Calculated properties

1. Ti<sub>2</sub>TaC<sub>2</sub>N (P-3m1), (10-10) surface plane, 8.0 Å film: r2SCAN density of states within about 0.2 eV of the Fermi level 0.413 states/eV per atom
2. MgZrRh (Pnma), (001) surface plane, 12.2 Å film: r2SCAN surface energy 1.93 J/m²
3. AgGaTe<sub>2</sub> (silver gallium telluride) (R3m), (11-20) surface plane, 6.7 Å film: r2SCAN ionization energy 5.24 eV
4. MoFe<sub>2</sub>Pt<sub>3</sub> (P4/mmm): EAM (force field) (remark: without LO-TO splitting) highest zone-center phonon 225 cm⁻¹